DFT results

According to r²SCAN+rVV10, a free-standing (011) film of 8 cation layers cut from polar orthorhombic (Pca21) Hf0.5Zr0.5O2 (polar axis c, Hf and Zr in alternate planes, with 1 × (O replaced by NH) on each face per 37 Å² cell) (remark: not checked against measurements; includes the effect of the field from its faces' net charge; the bare film is only metastable; it may have no barrier to the lower form; only metastable) has a reaction energy relative to the bare film per O replaced by NH, with NH3 consumed and H2O released (negative if favorable) of 1.080 eV.
At the RPBE on r²SCAN geometries level, vacancy-mediated Bi diffusion in cubic HfN in Fm-3m (on Hf's site, paired with a vacancy of Hf) (remark: not checked against measurements; activation energies built on it missed their lab check) shows an Em (3D) of 4.17 eV and a highest saddle-point energy for solute jumps, relative to the most stable solute–vacancy pair of 1.73 eV.
According to HSE06, Zr on C's site in C in Fd-3m (charge +1, spin 1/2, about Cs symmetry, nucleus: C with 3 C at 1.46 to 1.53 Å and 1 Zr at 1.90 Å, with the most spin, mean of 2 alike) has a ¹³C Fermi contact term a of 36.5 MHz, a dipolar ¹³C hyperfine coupling constant T (A∥ = a_iso + 2T) of 32.6 MHz, a Voronoi spin population of the atom of 0.254 electrons, a site-projected net spin of s character (PAW sphere) of 0.011 electrons and a p contribution to the site's PAW-sphere spin magnetisation of 0.172 electrons.
According to harmonic transition-state theory on optB88-vdW//rev-vdW-DF2, the reaction Cu(hfac)2* + H* → Cu(hfac)* + Hhfac* on Al/Cu-terminated θ-CuAl2(101) (Hhfac: hexafluoroacetylacetone (enol), hfac: hexafluoroacetylacetonate) (remark: the same calculation in rev-vdW-DF2 missed its lab check on barriers; a bond is so stretched that an adsorbate may be little more than its pieces; the barrier may be far too high, as the path may not begin at the reactant's lowest pose; only an estimate, as no saddle converged) has a log10(kf/s⁻¹) at 200 °C, per site at unit coverages of -0.9, a log10(kf/s⁻¹) at 300 °C, per site at unit coverages of 1.7 and a log10(kf/s⁻¹) at 400 °C, per site at unit coverages of 3.5.